First-principles data

Cu4AgSn [C2/m] | PET-MAD-S 1.6 (machine-learned potential) (remark: doubtful: it relaxed to a cell whose proportions differ from the given one's by over 8%; without LO-TO splitting) | highest phonon wavenumber at q = 0 (without LO–TO splitting): 203 cm⁻¹
Hf6Zn7 [R-3m] | MACE-MPA-0 (machine-learned potential) (remark: without LO-TO splitting) | highest phonon wavenumber at q = 0 (without LO–TO splitting): 204 cm⁻¹
Sc2GaAlN4 [P4mm] | PET-OMat-S (machine-learned potential) (remark: without LO-TO splitting) | highest phonon wavenumber at q = 0 (without LO–TO splitting): 735 cm⁻¹
BaPbF6 [R-3] | PBEsol (remark: without LO-TO splitting) | highest phonon wavenumber at q = 0 (without LO–TO splitting): 502 cm⁻¹
Al2B3P4As [R3m] | SevenNet-l3i5 (machine-learned potential) (remark: without LO-TO splitting) | highest phonon wavenumber at q = 0 (without LO–TO splitting): 796 cm⁻¹
Rb2ZnSnTe4 [I-42m] | PET-OMAD-S+D3(BJ) (machine-learned potential) (remark: without LO-TO splitting) | highest phonon wavenumber at q = 0 (without LO–TO splitting): 203 cm⁻¹
zirconium disulfide, isolated sheet | r2SCAN (remark: without LO-TO splitting) | highest phonon wavenumber at q = 0 (without LO–TO splitting): 349 cm⁻¹
W4PtGaS8 [F-43m] | HSE06 (remark: without LO-TO splitting) | highest phonon wavenumber at q = 0 (without LO–TO splitting): 623 cm⁻¹